Computed values

We ran RPBE on r2SCAN geometries on Mn on N's site in V2N (P-31m) (the lowest of the inequivalent sites) (remark: not checked against measurements) and found that its solution energy (against bulk Mn and N2) is 5.08 eV.
When a surface O atom (bonded to H and Si, and to Fe of the adsorbate; level with the adsorbate-free surface's top heavy atom) beside the adsorbed product of the step O-Fe(C5H5)* + O3 → O-Fe(C5H5O3)* (earlier: FeCp2 binds at O-H and loses Cp as CpH) on (101) surface of α-cristobalite SiO$_{2}$ with a single-silanol density of 4.9 nm⁻² (at a coverage of 0.61/nm²) is calculated with PBEsol ΔSCF on r2SCAN+rVV10 geometries (remark: its lab check passed, but had no case like this; the product may have lower forms; less sure, as electrons probably drifted into a level that the hole pulls down), the core-level O 1s binding energy (from the vacuum level of the adsorbate-free surface, calibrated to one measured line) is 539.26 eV and the core-level O 1s binding-energy shift (relative to the substrate's own line) is 1.32 eV.
When an O atom (bonded to 1 Si at 1.62 Å and 1 Hf at 1.97 Å with an angle of 105°; 3.2 Å from the defect's centre; 0.4 Å into the amorphous SiO2 from the interface) at an O vacancy with 2 Al in place of 2 Hf beside it (charge -2; 1.3 Å into the monoclinic HfO2 from the interface) in a stack of layer of (001)-oriented m-HfO$_{2}$ with an amorphous SiO$_{2}$ underlayer is calculated with r2SCAN ΔSCF on HSE06 geometries (remark: atoms' shifts narrowly missed their lab check; one small model of the interface; includes a wider rearrangement of the stack), the core-level O 1s binding-energy shift (relative to the same atom without the defect) is -1.82 eV.
We ran ωB97X-D3(BJ) on gaseous Se(NEtMe)2 (name: bis(ethylmethylamido)selenium) and found that its Hirshfeld charge on the Se atom is 0.15 e and its Hirshfeld charge on each ethylmethylamido ligand is -0.07 e.
We ran B3LYP-D4/C-PCM on the aqueous cleavage of the Si-H bond of SiF$_{3}$-H by OH⁻ with N(CH$_{3}$)$_{4}$⁺ (3 additional explicit water molecules, 1 M preassociated etchant, associative pathway) (remark: this method missed its lab check; another path, with a much lower barrier, may be taken instead) and found that its Gibbs energy rise at 25 °C (between the two points that set ωB97M-V's barrier) is 105.4 kJ/mol.
When Al(CH3)I2 adsorbed on Al/Cu-terminated θ-CuAl2(101) is calculated with RPBE//rev-vdW-DF2 (remark: the same calculation in rev-vdW-DF2 missed its lab check; some starts fell apart, so it may be short-lived), the adsorption energy (negative if bound) is -0.73 eV and the formation energy (against Al(s), CH4(g), HI(g) and H2(g)) is -1.96 eV.
We ran HSE on a Cu-on-Zn substitution in cubic zinc telluride (lowest-energy structure taken separately for each charge) (remark: not checked against measurements) and found that its change in formation energy at a hydrostatic volume change of -1.5% (charge 0) is -31 meV, its change in formation energy at a hydrostatic volume change of +1.5% (charge 0) is 29 meV, its change in formation energy at -2% biaxial strain in the (001) plane in the most favourable orientation (charge 0) is -92 meV, its change in formation energy at +2% biaxial strain in the (001) plane in the most favourable orientation (charge 0) is -48 meV, its change in formation energy at -1% strain under uniaxial stress along [110] in the most favourable orientation (charge 0) is -44 meV and its change in formation energy at +1% strain under uniaxial stress along [110] in the most favourable orientation (charge 0) is -12 meV.
When antipolar orthorhombic (Pbca) HfO2 with Ce on 12.5% of the cation sites (clamped to the polar phase's (111) plane at 0% biaxial strain, in its own lowest orientation, one quasi-random Hf28Ce4O64 cell) is calculated with r²SCAN (remark: not checked against measurements), the computed band gap (counting any defect levels) is 2.3 eV.
When an O atom (neighbours Ga at 1.86 Å (which has 5 O), Ga at 1.87 Å (4 O), Ga at 1.94 Å (4 O)) in a-Ga-Zn-O (cation ratio Ga:Zn = 2:1) (non-defective cell, melt-quench realization 3) is calculated with LAK ΔSCF on r2SCAN geometries (remark: not checked against measurements; a learned potential made the glass), the core-level O 1s binding-energy shift (relative to its element's mean in the defect-free film) is 0.46 eV.
We ran B3LYP-D4/C-PCM with no outer waters on the uncharged aqueous species [Pb(C$_{2}$H$_{4}$NO$_{2}$)$_{2}$] (distorted seesaw, singlet, ligand bound by 2 amine N and 2 carboxyl O; ligand, in any protonation state: glycinate) and found that its highest harmonic wavenumber is 3557 cm-1.
We ran RPBE + transition-state theory with a kT/h prefactor on a regular Si-O bond near the interface of SiO$_{2}$ on Si$_{0.75}$Ge$_{0.25}$(001) strained to Si (0.6 Å into the Si0.75Ge0.25 from interface 1, total charge 0, reaction: Si-O + NH3 → Si-NH2 + H-O) (remark: one path at one site in one model; the bonds that change differ from those named; not checked against measurements) and found that its log10 of the zero-point-corrected forward rate per second (at 125 °C) is -7.7 and its log10 of the zero-point-corrected forward rate per second (at 400 °C) is 1.0.
We ran r2SCAN on HSE06 geometries on an Al-on-Ga substitution next to a Fe-on-Ga substitution in monoclinic gallium sesquioxide (charge +1, spin 2, on the Ga site with 6 O at a mean 2.00 Å and the Ga site with 6 O at a mean 2.00 Å, about C1 symmetry, nucleus: Ga with 4 O at 1.82 to 1.90 Å, 3.29 Å from the atom with the most spin) (remark: the ground state is unsure; the isotropic part lacks core polarization; in a test radical the isotropic part was over 25% off the all-electron value) and found that its isotropic ⁶⁹Ga hyperfine coupling a is 7.61 MHz and its axial ⁶⁹Ga hyperfine coupling b (A∥ = a + 2b) is 0.96 MHz.